diamond(100)-(2×1), with one H on each dimer atom, after replacing 7.9 H per nm² by Cl, 1.01 nm² cell
functional: HSE06//r2SCAN+rVV10
remark: r2SCAN+rVV10 missed its lab check on level shifts
VBM of the upper half of the slab vs. vacuum: -7.08 eV
LUMO level of the upper half of the slab relative to vacuum: -1.22 eV